Calculated properties

formula & case & method & remark & energy relative to the bulk α (corundum, R-3c) phase and free H2O at 0 K [meV per cation] \\
\hline
free-standing α-Al2O3(11-20) thin film (corundum, R-3c, 6 cation layers) & orientation given for a 4.8 × 4.8 × 13.0 Å bulk cell, each surface carrying 2 adsorbed H2O per 36 Å² & r2SCAN on r2SCAN+rVV10 geometries & not checked against measurements & 84.2 \\